Q: What does PET-MAD corrected by r²SCAN, by classical dynamics give for Pb2BiF7 (I4) (element: F, temperature: 800, vacancies: 0) (remark: from simulated cells that differ widely)?
A: The log10 of F's tracer diffusion coefficient (or its upper limit) at 800 K in the perfect crystal, in dynamics under a potential corrected by DFT is -6.47 cm²/s and the log ionic conductivity of F (or its upper limit) at 800 K in the perfect crystal is -1.19 log₁₀ of S/cm.